amorphous TiO2, one He atom, at one cell's lowest site, centred 2.58 Å from the nearest atom of the undisturbed glass, closest contact He to O 2.62 Å by PBE0-D3(BJ) on r2SCAN+rVV10 geometries (remark: not checked against measurements; a learned potential made the glass) => solution energy (from the free gas, negative if bound) 0.02 eV
a-SiO2 (4.1 OH/nm²), reaction O-H* + HfCpCl3 → O-HfCl3* + CpH (HfCpCl3 = trichloro(cyclopentadienyl)hafnium), A = 1.45 nm², P = 10 Pa by transition-state theory on optB88-vdW//r2SCAN+rVV10 (remark: r2SCAN+rVV10 missed its lab check on sticking probabilities; includes a surface proton's move; one patch of a glass that a learned potential made; the adsorbed and transition states count from slightly different forms of the surface; the reference surface relaxed to a lower form; the slab has a lower form; with estimated vibrations) => log10 of the net rate per site in s⁻¹, ignoring competing reactions (150 °C) -1.6, log10 of the net rate per site in s⁻¹, ignoring competing reactions (250 °C) -1.8, log10 of the net rate per site in s⁻¹, ignoring competing reactions (350 °C) -1.9, log10 of the net rate per site in s⁻¹, ignoring competing reactions (450 °C) -1.9
atomic B adsorbed on Co/Si-terminated CoSi(100) by rev-vdW-DF2 => net Bader charge on the adsorbate -1.30 e, work function change on adsorption (one adsorbate per 1.17 nm²) 0.04 eV, highest harmonic wavenumber of the adsorbate 796 cm-1
wurtzite Al0.75Sc0.25N with La on 8.33% of the cation sites, (0001) film at -3% biaxial strain, one quasi-random Al32Sc12La4N48 cell by r²SCAN (remark: not checked against measurements) => lattice constant a 3.197 Å, lattice constant c 5.253 Å